First-principles data

At the vdW-DF-C09 level, GeBi2Te4 (R-3m) (+1% biaxial strain in the (10-10) plane) (remark: doubtful) shows a CBM effective mass of 0.10 mₑ.